Relaxed structures from a DFT study of an O vacancy near the interface of amorphous SiO2 on monolayer MoS2

They can include metastable forms and reference structures, such as a clean host or a free molecule. Learned potentials proposed many of the starting structures, and made any amorphous part.

A periodic cell (H16Mo32O171S64Si82), relaxed in HSE06+D3(BJ):
365
Lattice="12.6898 10.9897 0 -12.6898 10.9897 0 0 0 22.2049" pbc="T T T"
S -0.757 2.854 1.507
S 2.413 2.86 1.511
S -5.521 5.593 1.531
S -2.341 5.601 1.52
S 0.832 5.609 1.515
S 4 5.599 1.52
S -7.104 8.345 1.527
S -0.767 8.345 1.527
S 5.587 8.349 1.52
S -3.928 8.355 1.523
S 8.765 8.356 1.519
S -11.864 11.094 1.518
S -8.693 11.097 1.516
S -5.52 11.096 1.518
S -2.344 11.09 1.519
S 0.826 11.098 1.528
S 3.994 11.1 1.523
S 7.167 11.098 1.517
S 10.345 11.089 1.513
S -7.099 13.844 1.516
S -3.926 13.838 1.52
S -0.756 13.843 1.522
S 2.411 13.85 1.527
S 5.586 13.846 1.524
S 8.76 13.84 1.517
S -5.516 16.58 1.524
S -2.336 16.586 1.525
S 0.831 16.593 1.529
S 3.998 16.587 1.532
S -0.763 19.332 1.526
S 2.422 8.351 1.552
S 2.424 19.333 1.557
Mo 0.83 1.939 3.047
Mo -0.756 4.689 3.045
Mo 7.182 7.43 3.047
Mo -8.69 12.932 3.047
Mo 10.347 12.925 3.049
Mo -3.925 4.679 3.057
Mo 2.414 4.686 3.056
Mo -5.508 7.431 3.056
Mo -2.349 7.43 3.059
Mo 0.822 7.431 3.063
Mo 4.006 7.424 3.061
Mo -10.277 10.19 3.063
Mo -7.107 10.186 3.057
Mo -3.936 10.176 3.056
Mo -0.761 10.177 3.062
Mo 2.413 10.19 3.069
Mo 5.583 10.185 3.057
Mo 8.753 10.177 3.051
Mo -5.515 12.927 3.056
Mo -2.344 12.923 3.059
Mo 0.828 12.928 3.063
Mo 4 12.931 3.058
Mo 7.174 12.927 3.058
Mo -7.106 15.671 3.057
Mo -3.924 15.668 3.057
Mo -0.757 15.676 3.061
Mo 2.413 15.675 3.071
Mo 5.584 15.671 3.067
Mo -2.348 18.42 3.059
Mo 0.822 18.42 3.069
Mo 4.006 18.413 3.07
Mo -0.76 21.167 3.057
S -0.752 2.866 4.564
S 2.414 2.852 4.588
S -5.508 5.598 4.595
S -2.342 5.595 4.589
S 0.823 5.597 4.596
S 4.001 5.594 4.597
S -7.092 8.346 4.584
S -3.933 8.346 4.596
S -0.764 8.345 4.6
S 2.415 8.347 4.598
S 5.6 8.34 4.576
S 8.753 8.346 4.589
S -11.866 11.104 4.595
S -8.693 11.115 4.587
S -5.52 11.098 4.595
S -2.356 11.084 4.582
S 0.822 11.099 4.605
S 4 11.11 4.595
S 7.172 11.096 4.594
S 10.332 11.087 4.574
S -7.105 13.84 4.592
S -3.928 13.838 4.597
S -0.758 13.848 4.585
S 2.414 13.84 4.603
S 5.589 13.838 4.6
S 8.767 13.837 4.594
S -5.512 16.588 4.589
S -2.347 16.588 4.595
S 0.822 16.59 4.608
S 4.002 16.585 4.609
S -0.766 19.339 4.601
S 2.413 19.344 4.601
H 4.807 8.821 6.72
H -7.834 8.959 6.7
O -1.365 1.381 7.036
O -1.614 12.405 7.128
H -0.816 6.735 7.306
O 4.527 9.539 7.292
O -8.111 9.656 7.3
H 10.676 11.726 7.322
H -0.826 17.707 7.383
H -1.933 11.569 7.471
O -1.68 3.988 7.654
H -2.504 8.306 7.741
O 9.574 9.001 7.704
O -1.75 14.969 7.746
H -2.548 19.205 7.729
O -1.619 6.659 7.824
O -3.05 9.106 7.772
O 0.695 2.796 7.921
O 0.593 13.716 7.948
O -1.643 17.634 7.88
Si -0.931 2.598 7.996
O -5.549 9.818 8.027
O 7.108 9.777 7.953
Si -1.037 13.561 8.083
Si 5.575 10.063 8.395
Si -7.087 10.082 8.466
Si -1.84 5.264 8.645
O 5.245 11.623 8.645
Si 8.326 9.026 8.719
Si -1.875 16.255 8.725
Si -4.321 9.059 8.765
O -7.407 11.617 8.839
O -9.564 13.138 8.942
O 3.06 13.099 8.88
Si 1.562 2.332 9.223
O -3.343 5.31 9.22
O -4.702 7.545 9.18
O 7.917 7.544 9.224
Si 1.508 13.291 9.227
O -3.368 16.331 9.322
O 5.476 14.085 9.429
O -1.296 2.215 9.544
O -6.045 5.341 9.497
Si 4.535 12.786 9.491
Si -8.138 12.791 9.645
O -7.156 14.059 9.633
O 0.917 0.893 9.69
O -1.329 13.208 9.655
O -6.07 16.329 9.663
O -0.704 5.104 9.78
Si -4.646 6.077 9.815
O -7.28 9.196 9.795
O 5.429 9.275 9.79
O 0.875 11.87 9.763
O -0.719 16.099 9.839
Si -4.676 17.094 9.914
O 8.671 9.87 10.05
O -4.01 9.847 10.136
O 4.074 16.115 10.236
O 4.053 5.078 10.343
O 11.16 10.709 10.302
Si 5.539 15.453 10.277
Si -0.567 1.016 10.356
O 1.28 3.421 10.406
O 1.646 6.011 10.442
O 1.279 14.406 10.397
O -1.553 10.745 10.462
Si -0.58 12.032 10.484
Si -7.161 15.443 10.452
O 1.646 16.983 10.483
Si 0.569 4.841 10.726
O 3.675 7.6 10.725
Si 0.567 15.814 10.762
O 3.644 18.596 10.801
Si 4.506 8.913 11.037
Si 9.675 10.687 10.971
Si 3.118 6.153 11.079
Si -8.195 8.915 11.07
Si -3.058 10.704 11.077
O 9.14 12.221 11.098
O 4.415 12.466 11.071
Si 3.138 17.116 11.071
O -3.639 12.225 11.184
O -8.367 12.501 11.223
O -9.257 10.103 11.333
O 3.436 10.089 11.316
O -4.559 6.005 11.43
O -4.56 17.073 11.53
O -0.297 1.379 11.908
O 5.847 15.289 11.866
O -2.121 5.985 12.02
O -0.249 12.428 12.02
Si 3.749 11.452 12.127
O -6.914 15.308 12.059
O -2.12 16.925 12.106
O -3.481 3.632 12.209
Si -9.027 11.43 12.228
O 0.177 4.982 12.306
O 5.493 8.737 12.313
O -7.195 8.777 12.34
O -3.568 14.643 12.261
O 0.187 15.923 12.349
Si -3.513 5.253 12.39
Si -4.11 13.13 12.444
O 7.034 13.115 12.412
Si 8.654 13.108 12.363
O 9.721 10.048 12.465
O 0.756 10.055 12.542
O -5.727 13.129 12.539
Si -3.543 16.259 12.471
O 0.701 20.967 12.536
O -3.037 10.071 12.572
O 3.074 5.936 12.688
O 2.378 12.109 12.658
O 3.15 16.818 12.67
O -0.154 7.605 12.788
O -10.422 12.034 12.767
Si -0.795 6.131 12.925
Si -11.972 11.571 12.869
Si 0.855 11.638 12.898
O -0.162 18.527 12.893
Si -0.79 17.048 13.007
Si 6.089 14.247 13.067
Si -6.667 14.238 13.242
O 4.786 11.036 13.303
O -8.024 10.989 13.431
Si 0.702 8.763 13.503
Si 5.811 9.794 13.502
O 7.327 10.312 13.489
Si 0.754 19.687 13.52
Si -6.925 9.797 13.57
O -5.435 10.387 13.58
O 2.206 8.197 13.746
Si 8.887 10.652 13.728
O 9.119 12.268 13.686
O 4.713 13.695 13.726
O 2.27 19.11 13.65
Si -3.869 10.701 13.822
O -3.613 12.314 13.77
O -3.787 5.557 13.942
O -8.006 13.623 13.933
O -3.811 16.549 14.026
Si 2.822 17.631 14.026
Si 2.774 6.713 14.068
O 6.897 14.877 14.331
O 0.148 0.814 14.355
O 0.485 11.865 14.442
O -1.259 5.983 14.469
O -5.851 14.875 14.498
O -1.261 16.866 14.548
O 4.158 6.814 14.909
O -7.111 8.999 14.945
O 5.576 9.06 14.905
O 0.079 9.291 14.915
O 1.647 16.927 14.915
O 4.189 17.728 14.899
O 1.631 5.976 14.967
O 0.269 20.228 14.981
Si -2.759 6.031 15.088
O 9.402 10.009 15.1
O -3.349 10.074 15.194
Si 4.131 13.763 15.241
O 2.915 14.79 15.246
Si -2.758 16.965 15.173
O 2.897 3.832 15.332
Si -8.627 13.721 15.449
O -3.341 7.467 15.527
Si -12.205 10.75 15.536
Si 0.288 10.751 15.595
O -3.272 18.418 15.642
Si -7.837 7.871 15.834
Si 4.848 7.953 15.816
O 3.586 12.341 15.765
O -10.64 10.959 15.875
Si 6.845 14.589 15.926
Si 1.88 15.749 16.005
Si 1.877 4.823 16.078
Si -5.914 14.615 16.095
O -2.724 5.017 16.337
Si -3.43 8.887 16.276
Si 9.279 8.904 16.266
O 7.741 13.288 16.324
O 5.291 14.28 16.254
O -7.467 14.311 16.445
O -2.772 15.926 16.405
O 1.615 10.739 16.506
O -0.936 11.24 16.483
O -5.04 13.308 16.522
O 0.588 14.876 16.488
O 0.606 3.943 16.597
O -9.006 8.599 16.679
O 3.707 8.705 16.681
Si -9.733 12.029 16.685
O -5.272 4.829 16.816
O 12.273 11.101 16.789
O -6.732 7.331 16.904
O 5.956 7.381 16.866
Si 2.699 11.819 17.009
O -5.316 15.854 16.958
O -4.817 9.097 17.102
O 7.867 9.143 17.053
O -2.145 8.917 17.235
O 9.931 12.179 17.312
O 2.532 16.38 17.348
O -2.17 20.036 17.265
O 2.532 5.486 17.408
Si -3.798 4.855 17.533
O 1.998 1.954 17.632
Si -3.821 15.851 17.633
O -8.809 11.114 17.658
O -3.026 12.089 17.698
Si 8.596 13.001 17.681
O 1.973 13.048 17.765
Si 0.795 3.001 17.931
Si -6.007 8.367 17.945
Si 6.698 8.392 17.915
Si -1.463 11.804 17.892
Si 11.381 11.827 17.912
Si -4.281 13.049 17.942
Si 0.681 14.032 17.894
Si -8.792 9.525 17.989
O 3.651 11.034 18.042
Si 3.88 9.434 18.117
O -0.628 13.155 18.245
O -0.537 2.195 18.346
O -3.628 3.445 18.296
O -3.545 6.067 18.54
O -7.24 9.299 18.49
O 5.47 9.296 18.512
H 7.065 11.591 18.542
O -3.703 14.476 18.467
O -3.474 17.084 18.584
O -0.001 8.422 18.705
Si -1.5 9.041 18.709
O -0.027 19.584 18.724
Si -1.547 20.14 18.749
H -5.893 11.761 18.844
O 7.702 12.256 18.799
Si 2.153 16.291 18.933
Si 2.259 5.265 19.005
O -10.007 9.124 18.979
O -1.336 10.637 19.021
O 1.261 3.98 19.133
O 2.75 8.8 19.076
O 11.206 10.743 19.113
O -5.294 12.477 19.06
O 1.008 15.123 19.052
O 7.444 7.801 19.215
O -5.272 7.793 19.262
O 1.64 17.719 19.439
H 4.239 4.352 19.485
Si 1.362 19.306 19.52
O 1.56 6.555 19.649
Si 1.341 8.153 19.591
Si -3.801 7.204 19.658
O -2.567 8.27 19.669
H 3.846 15.075 19.737
Si -3.787 18.23 19.676
O -2.573 19.311 19.699
O 3.652 5.041 19.793
O 3.447 15.939 19.834
O 0.982 8.781 21.027
O 1.059 19.794 21.021
O -3.851 6.598 21.144
O -3.876 17.645 21.167
H -4.638 6.136 21.438
H -4.659 17.166 21.445
H 1.639 8.72 21.727
H 1.735 19.682 21.696
